hybrid DFT (HSE06) predicts that antisite N on the Ga sublattice in hexagonal gallium nitride (in its lowest form at each charge) (remark: a charge isn't stable at this strain; not checked against measurements) has a transition level above the valence band top at +2% biaxial strain in the (001) plane (+2/+1) of 1.878 eV.
r²SCAN molecular dynamics predicts that the recoil ejection of Si from the surface of H-terminated Si(111) (one H per surface Si atom) (kick along the outward normal to the Si atom, which has 4 Si-Si bonds to the surface and lies 2.26 Å below the highest atom, 1.15 nm² cell at 0 K, one trajectory after a recoil of 13.28 eV) has a force pulling the Si back (at 5.74 fs) of 3.49 eV/Å, a force pulling the Si back (at 11.88 fs) of 2.78 eV/Å, a force pulling the Si back (at 17.35 fs) of 2.19 eV/Å, a force pulling the Si back (at 24.35 fs) of 3.09 eV/Å, a force pulling the Si back (at 30.72 fs) of 2.72 eV/Å and a force pulling the Si back (at 39.22 fs) of 3.33 eV/Å.
ωB97M-V//ωB97X-D3(BJ) predicts that gaseous GeH2(SMe) (name: dihydrido(methanethiolato)germanium) (remark: not checked against measurements) has an adiabatic electron affinity of 2.00 eV.
r²SCAN-D4//ωB97X-D3(BJ) predicts that the gas-phase abstraction Ir(acac)(cod) + OH → Ir(cyclo[CH2CH2CHCHCH2CHCHCH])(acac) + H2O (acac: acetylacetonate, cod: 1,5-cyclooctadiene) (remark: the same calculation in ωB97M-V missed its lab check on activation energies) has an activation enthalpy at 298 K (from separated reactants, doublet path) of -44.9 kJ/mol.